First-principles data

LiNb5O8 (#14), (10-2) facet by DFT-r2SCAN -> surface energy σ 0.63 J/m2
Zr4Mo7TeO32 (#1), (110) facet by DFT-r2SCAN -> surface energy σ 0.71 J/m2
Ti4PdZn (P4/mmm), (103) surface by DFT-r2SCAN -> surface energy σ 1.98 J/m2
HfSe (P-6m2), (10-10) surface by r2SCAN+rVV10 -> surface energy σ 1.81 J/m2
monoclinic SrIrO3, (021) facet by DFT-r2SCAN (remark: perhaps lowered by a distortion) -> surface energy σ 1.07 J/m2
langasite-type Ca3Ga3TaSi2O14, (12-31) facet by DFT-r2SCAN -> surface energy σ 1.27 J/m2
Zr4Ru2In5 (P2/m), (100) surface by DFT-r2SCAN -> surface energy σ 1.15 J/m2
LaSc7In8Se16 (#12), (001) facet by DFT-r2SCAN (remark: may be polar) -> surface energy σ 0.27 J/m2